Compound	Symmetry	System	Functional	Result
ordered Ge0.5Si2.5N4	Pm	biaxial ε∥ = +2.25%, (001) plane	PBEsol	E_strain 14.27 meV/atom; half-trace of the in-plane stress tensor (compression negative) 9.319 GPa
MoSTe	Cm	+3% [001] uniaxial strain	PBE+D3(BJ)	E_strain 7.615 meV/atom; uniaxial tensile stress (negative in compression) 3.868 GPa